PBEsol+DMFT predicts that NiIn2 [Fm-3m, cubic] (at the lattice parameters of AuIn2) has a largest lasting moment of a d shell in the paramagnet of 0.082 μB, a largest instantaneous moment of a d shell of 0.974 μB and a mass enhancement of the quasiparticles of 1.288. PBEsol+DMFT gives LiCo2GaO4 [I-42m, tetragonal] a largest lasting moment of a d shell in the paramagnet of 2.855 μB and a largest instantaneous moment of a d shell of 2.881 μB. PBEsol+DMFT gives WRh [Pmma, orthorhombic] (+1.2% isotropic strain within the (010) plane) a largest lasting moment of a d shell in the paramagnet of 0.030 μB, a largest instantaneous moment of a d shell of 1.277 μB and a mass enhancement of the quasiparticles of 1.043. PBEsol+DMFT predicts that FeNiP [P-62m, hexagonal] has a largest lasting moment of a d shell in the paramagnet of 1.170 μB, a largest instantaneous moment of a d shell of 2.029 μB and a mass enhancement of the quasiparticles of 2.788. PBEsol+DMFT gives Ta2SnVS8 [Pmm2, orthorhombic] a largest lasting moment of a d shell in the paramagnet of 1.135 μB, a largest instantaneous moment of a d shell of 2.059 μB and a mass enhancement of the quasiparticles of 1.814. PBEsol+DMFT predicts that inverse Heusler Mn2FeAl (at the lattice parameters of Mn2FeGa) has a largest lasting moment of a d shell in the paramagnet of 2.143 μB and a largest instantaneous moment of a d shell of 2.709 μB. PBEsol+DMFT gives Ta2NbN3 [P63/mmc, hexagonal] a largest lasting moment of a d shell in the paramagnet of 0.000 μB, a largest instantaneous moment of a d shell of 1.598 μB and a mass enhancement of the quasiparticles of 1.043. PBEsol+DMFT predicts that Ru2Si [P-62m, hexagonal] has a largest lasting moment of a d shell in the paramagnet of 0.169 μB, a largest instantaneous moment of a d shell of 1.538 μB and a mass enhancement of the quasiparticles of 1.227. PBEsol+DMFT gives Y3NiZn2Al3 [P-62m] a largest lasting moment of a d shell in the paramagnet of 0.014 μB, a largest instantaneous moment of a d shell of 0.998 μB and a mass enhancement of the quasiparticles of 1.021. PBEsol+DMFT predicts that TaNi [P21/m] has a largest lasting moment of a d shell in the paramagnet of 0.089 μB, a largest instantaneous moment of a d shell of 1.065 μB and a mass enhancement of the quasiparticles of 1.161. PBEsol+DMFT predicts that FeGa2Te4 [P-42m] (remark: not the ground state) has a largest lasting moment of a d shell in the paramagnet of 3.823 μB and a largest instantaneous moment of a d shell of 3.864 μB. PBEsol+DMFT gives Pt3Ni2Au [P4/mmm, tetragonal] (P = 10 GPa) a largest lasting moment of a d shell in the paramagnet of 0.325 μB, a largest instantaneous moment of a d shell of 1.055 μB and a mass enhancement of the quasiparticles of 1.483. PBEsol+DMFT gives L12 TaRh3 (-3.6% uniaxial deformation along [110]) a largest lasting moment of a d shell in the paramagnet of 0.068 μB, a largest instantaneous moment of a d shell of 1.260 μB and a mass enhancement of the quasiparticles of 1.126. PBEsol+DMFT predicts that Pt3Ni2Cu [P4/mmm, tetragonal] has a largest lasting moment of a d shell in the paramagnet of 0.346 μB, a largest instantaneous moment of a d shell of 1.060 μB and a mass enhancement of the quasiparticles of 1.512. PBEsol+DMFT gives TaPdTe3S [P3m1, trigonal] a largest lasting moment of a d shell in the paramagnet of 0.041 μB, a largest instantaneous moment of a d shell of 0.920 μB and a mass enhancement of the quasiparticles of 1.016. PBEsol+DMFT predicts that ordered Ta0.5Nb0.5WC [Pm, monoclinic] has a largest lasting moment of a d shell in the paramagnet of 0.063 μB, a largest instantaneous moment of a d shell of 1.681 μB and a mass enhancement of the quasiparticles of 1.018. PBEsol+DMFT gives B2 TiAl [Pm-3m, cubic] a largest lasting moment of a d shell in the paramagnet of 0.298 μB, a largest instantaneous moment of a d shell of 1.663 μB and a mass enhancement of the quasiparticles of 1.260. PBEsol+DMFT gives Hf4NiGe [I422, tetragonal] a largest lasting moment of a d shell in the paramagnet of 0.073 μB, a largest instantaneous moment of a d shell of 1.046 μB and a mass enhancement of the quasiparticles of 1.040. PBEsol+DMFT predicts that TiCd2 [P4/nmm, tetragonal] has a largest lasting moment of a d shell in the paramagnet of 0.175 μB, a largest instantaneous moment of a d shell of 1.716 μB and a mass enhancement of the quasiparticles of 1.180. PBEsol+DMFT gives PtRuAl2 [Fm-3m, cubic] a largest lasting moment of a d shell in the paramagnet of 0.074 μB, a largest instantaneous moment of a d shell of 1.355 μB and a mass enhancement of the quasiparticles of 1.104. PBEsol+DMFT gives half-Heusler TiIrSb a largest lasting moment of a d shell in the paramagnet of 0.000 μB and a largest instantaneous moment of a d shell of 1.566 μB. PBEsol+DMFT gives Ni4Al [I4/m, tetragonal] a largest lasting moment of a d shell in the paramagnet of 0.156 μB, a largest instantaneous moment of a d shell of 1.002 μB and a mass enhancement of the quasiparticles of 1.694. PBEsol+DMFT predicts that NiGa2S4 [C2/m, monoclinic] (-4.5% uniaxial deformation along [010]) has a largest lasting moment of a d shell in the paramagnet of 1.751 μB and a largest instantaneous moment of a d shell of 1.833 μB. PBEsol+DMFT predicts that Ti2NbGe2Si4 [C222, orthorhombic] has a largest lasting moment of a d shell in the paramagnet of 0.066 μB, a largest instantaneous moment of a d shell of 1.720 μB and a mass enhancement of the quasiparticles of 1.090. PBEsol+DMFT gives CoPt2Pd2 [I4mm] (on the lattice of CoPt2Ni2) a largest lasting moment of a d shell in the paramagnet of 1.098 μB, a largest instantaneous moment of a d shell of 1.706 μB and a mass enhancement of the quasiparticles of 1.937. PBEsol+DMFT gives AgIn2NiBiSb [C2, monoclinic] (P = 2 GPa) a largest lasting moment of a d shell in the paramagnet of 0.051 μB, a largest instantaneous moment of a d shell of 0.961 μB and a mass enhancement of the quasiparticles of 1.128. PBEsol+DMFT predicts that TiCo4Ga [F-43m] has a largest lasting moment of a d shell in the paramagnet of 0.380 μB, a largest instantaneous moment of a d shell of 1.618 μB and a mass enhancement of the quasiparticles of 1.637. PBEsol+DMFT predicts that TiTa4 [R-3m, rhombohedral] (-1.2% isotropic strain within the (0001) plane) has a largest lasting moment of a d shell in the paramagnet of 0.246 μB, a largest instantaneous moment of a d shell of 1.621 μB and a mass enhancement of the quasiparticles of 1.067. PBEsol+DMFT predicts that WNbSi [Pmmn, orthorhombic] has a largest lasting moment of a d shell in the paramagnet of 0.150 μB, a largest instantaneous moment of a d shell of 1.736 μB and a mass enhancement of the quasiparticles of 1.094. PBEsol+DMFT gives Ca2Co4B4ON [Cmmm, orthorhombic] (-1.2% uniaxial deformation along [100]) a largest lasting moment of a d shell in the paramagnet of 0.171 μB, a largest instantaneous moment of a d shell of 1.407 μB and a mass enhancement of the quasiparticles of 1.445. PBEsol+DMFT predicts that MnFe2Al [Fm-3m, cubic] (at the lattice parameters of MnFe2Ga) has a largest lasting moment of a d shell in the paramagnet of 2.788 μB and a largest instantaneous moment of a d shell of 3.135 μB. PBEsol+DMFT gives Ti2C [P42/mnm] a largest lasting moment of a d shell in the paramagnet of 0.088 μB, a largest instantaneous moment of a d shell of 1.575 μB and a mass enhancement of the quasiparticles of 1.140.